Simulation summary

At the PBEsol level, cubic Cr₂Pt₆B (chromium platinum boride) (space group Fm3̄m) shows a largest atomic spin magnetic moment of 3.328 μB, a Poisson's ratio (Voigt–Reuss–Hill average) of 0.379, a v_L (polycrystal) of 4.395 km s⁻¹, a speed of sound (shear waves, polycrystal) of 1.941 km s⁻¹ and a Debye temperature (elastic) of 269.5 K.

At the PBEsol+U level, rhombohedral LiLa₂FeO₆ (lithium lanthanum iron oxide) (space group R3̄) (remark: not the ground state) shows a largest atomic spin magnetic moment of 2.653 μB.

According to PBEsol, a neutral Br vacancy in a sheet of BiSeBr (36-atom cell) (remark: doubtful: differences from other cells or methods may come from unequal k-meshes, smearings or other settings) has a largest atomic spin magnetic moment of 0.091 μB.

According to LDA+U, the (001) surface of monoclinic FeNb₂O₆ (iron niobium oxide) (space group C2/m) (thickness t = 17.9 Å) has a largest atomic spin magnetic moment of 3.693 μB.

At the r2SCAN level, the (100) surface of orthorhombic SrNi₂ZnF₈ (strontium nickel zinc fluoride) (space group Cmmm) (thickness t = 10.2 Å) shows a largest atomic spin magnetic moment of 1.760 μB.

At the rMS-RPBEl level, cubic FeK₂O₆I (space group Fm3̄m) (remark: not the ground state) shows a largest atomic spin magnetic moment of 4.049 μB.

According to HISS, the (101) surface of GdNbO4 (space group I41/a) (14.2 Å film) has a largest atomic spin magnetic moment of 6.944 μB.

At the PBEsol level, Zr substituting for Nb in NbGaF6 (space group R-3) (1 in 4) shows a largest atomic spin magnetic moment of 0.131 μB.